Ga2AlPAs2 (Cm, No. 8), +1% (001) biaxial strain by PET-OMAD-S (machine-learned potential) → total energy per atom referenced to zero strain 1.585 meV atom⁻¹, average in-plane normal stress (+ tensile, − compressive) 1.168 GPa
Nb4AsP3 (C2), +1.5% biaxial strain in the (010) plane by PET-MAD-S 1.6 (machine-learned potential) → total energy per atom referenced to zero strain 6.921 meV atom⁻¹, average in-plane normal stress (+ tensile, − compressive) 4.450 GPa
L12 NiPt3 (Pm-3m), -2.4% biaxial strain in the (110) plane by MACE-MPA-0 (machine-learned potential) → total energy per atom referenced to zero strain 17.51 meV atom⁻¹, average in-plane normal stress (+ tensile, − compressive) -7.670 GPa
ordered Hg0.125Cd0.875S0.75Te0.25 (P3m1, No. 156), +1% (0001) biaxial strain by Stillinger-Weber (force field) → total energy per atom referenced to zero strain 1.860 meV atom⁻¹, average in-plane normal stress (+ tensile, − compressive) 1.088 GPa
CaPd5 (P6/mmm, No. 191), ε_biax = +1.6% in the (0001) plane, all other strains zero by SevenNet-0 (machine-learned potential) → total energy per atom referenced to zero strain 6.268 meV atom⁻¹, average in-plane normal stress (+ tensile, − compressive) 3.261 GPa
CoPd3Cu2Sn6 (P-3m1, No. 164), under uniaxial strain of -1% in the [0001] direction by r2SCAN → total energy per atom referenced to zero strain 0.444 meV atom⁻¹, tension-positive uniaxial stress -1.040 GPa
ordered Ga0.75Al0.25As (Pm, No. 6), ε_biax = +2% in the (001) plane, all other strains zero by GFN1-xTB (tight binding) → total energy per atom referenced to zero strain 7.322 meV atom⁻¹, average in-plane normal stress (+ tensile, − compressive) 2.413 GPa
TiS2 (P-3m1, No. 164), +2.4% (0001) biaxial strain by r2SCAN+rVV10 → total energy per atom referenced to zero strain 11.35 meV atom⁻¹, average in-plane normal stress (+ tensile, − compressive) 4.054 GPa
RhCoAl2 (P4/mmm, No. 123), under uniaxial strain of -0.75% in the [100] direction by MACE-MPA-0 (machine-learned potential) → total energy per atom referenced to zero strain 0.641 meV atom⁻¹, tension-positive uniaxial stress -2.156 GPa
BiSb3Se2Te4, sheet, +1.6% uniaxial strain in its plane, at right angles to a shortest lattice vector, other dimensions held by PBEsol → total energy per atom referenced to zero strain 1.320 meV atom⁻¹, σ_2D (uniaxial, tensile positive) 1.021 N/m
Mo3SnS5Se3 (P3m1, No. 156), under uniaxial strain of -3% in the [11-20] direction by GFN1-xTB (tight binding) (remark: doubtful: it relaxed to a cell whose proportions differ from the given one's by over 8%) → total energy per atom referenced to zero strain 7.562 meV atom⁻¹, tension-positive uniaxial stress -4.731 GPa
Ga4N3As (Pmm2, No. 25), under +1.5% shear between [010] and [100] by PET-OMat-S (machine-learned potential) → total energy per atom referenced to zero strain 0.547 meV atom⁻¹, τ 0.795 GPa